DFT results

With r2SCAN+rVV10, we obtain for Cl3Sn (space group R3) (remark: with a line 94% as strong at 287 cm⁻¹) a strongest Raman line between 150 and 450 cm⁻¹ of 315 cm⁻¹.